Computed values

Compound & Space group & System & Theory & Formation energy [eV per atom] & measured \\
\hline
Bi2Fe4O9 & Pbam & - & r2SCAN & -1.55 & - \\
La₉Co₂In₃ & P3̄m1 & - & r2SCAN & -0.33 & - \\
HfZr2O & Pnna & - & r2SCAN & -1.49 & - \\
Li₂InBi & Fm3̄m & - & r²SCAN+rVV10 & -0.39 & - \\
ErMnO3 & Pnma & - & r²SCAN+U & -3.08 & - \\
Sc₃PtSi₃ & Pnma & - & r2SCAN & -1.06 & - \\
HfGaGe & Cmcm & - & r²SCAN+rVV10 & -0.52 & - \\
LuMoO₄ & P2/c & - & r²SCAN+rVV10 & -2.94 & - \\
Sr₂₀Au₇GaO₃₂ & I4̄2m & - & r²SCANh & -2.23 & - \\
HfNi₃Ge₂ & C2/m & no spin & r2SCAN & -0.49 & - \\
Y3O4Cl & Cmcm & - & r2SCAN & -3.70 & - \\
NbReSi & Ima2 & - & r2SCAN & -0.57 & - \\
antiperovskite manganese copper nitride & - & - & r2SCAN & -0.32 & - \\
Rb₃CaNb₄(PO₄)₈ & P1 & - & PBEsol & -2.51 & - \\
Dy₂InTe & Cmcm & - & r2SCAN & -1.11 & - \\
Fe₇Rh & Im3̄m & - & r2SCAN & -0.07 & - \\
Rh3Pd2 & R-3m & - & r²SCAN+rVV10 & 0.03 & - \\
HfF₄ (hafnium tetrafluoride) & I4/mmm & no spin & r2SCAN & -3.94 & HfF4 (monoclinic, C2/c): formation enthalpy -1931 kJ/mol, or -4.003 eV/atom \\
SrZn₂P₂ & P3̄m1 & - & HSE06+D3 & -0.84 & - \\
Sm₃GaS₆ & Pnnm & - & r2SCAN & -1.98 & - \\
La₅Ge₄ & Pnma & - & r2SCAN & -0.95 & - \\
ThCu4Al8 & I4/mmm & - & r2SCAN & -0.30 & - \\
Mg5Rh6Sb & Immm & - & r²SCAN+rVV10 & -0.58 & - \\
Lu₄(Te₄O₁₀)(SO₄)₄ & P1̄ & - & r2SCAN & -2.08 & - \\